HSE gives tetragonal zircon BiVO4 [I41/amd] (+1.5% uniaxial strain along [001]) a calculated band gap of 3.71 eV. r2SCAN+SOC predicts that Al₈P₄As₃Sb [P3m1] (ε_[11-20] = -0.75%, uniaxial) has a volume per atom of 22.3 Å^3/atom. r²SCAN gives Sr₂Pd₂Ag [Immm] (applied [010]–[100] shear of +1.5%) a minimum optical phonon frequency ω_min at the Γ point (imaginary modes negative) of 70.92 cm-1. vdW-DF-cx gives MgZn₃Se₂Te₂ [P3m1] an electron effective mass of 0.11 m0. r2SCAN+D3(BJ)-ATM predicts that TiPt2S2Se4 [P3m1] (-0.5% biaxial strain in the (0001) plane) has a volume per atom of 21.0 Å^3/atom. GGA-PBEsol predicts that Pb₃MgSeTe₃ [Amm2] has a minimum optical phonon frequency ω_min at the Γ point (imaginary modes negative) of 27.65 cm-1. r2SCAN+SOC gives Y3LuB4 [Cm] (+1.6% biaxial strain in the (001) plane, other dimensions held) an electronic DOS in a window of about ±0.2 eV centered on the Fermi energy of 0.586 states/eV per atom. optB86b-vdW gives MgZn₄S₄Se [R3m] a calculated band gap of 1.61 eV. r²SCAN predicts that TiWRuC [P-6m2] has a phonon-limited basal-plane resistivity at 300 K of 27.02 μΩ cm, an e-ph resistivity at 300 K (I ∥ c) of 119.5 μΩ cm, an electron-phonon coupling parameter of 0.531 and a mean free path le of conduction electrons at 300 K of 3.985 nm. r²SCAN predicts that In₂Ga₃P₃Te₂Se [Pmm2] has a density ρ of 5.050 g/cm3, an average nearest-neighbour interatomic distance of 2.467 angstrom, an a of 4.047 angstrom, a unit-cell edge length b of 12.33 angstrom, a cell length c of 5.707 angstrom and an average distance between Se and its 2 nearest neighbours of 2.543 angstrom. HSE predicts that Mg₂ZnCdHf₂O₈ [Imm2] (lattice parameters set to Mg₂ZnCdPt₂O₈ values) (remark: without LO-TO splitting) has a top zone-centre optical mode of 749 cm-1. rVV10 gives SbF₃ [Ama2] (P = 1.5 GPa) (remark: doubtful: it relaxed to a cell whose proportions differ from the given one's by over 8%; without LO-TO splitting) a top zone-centre optical mode of 514 cm-1.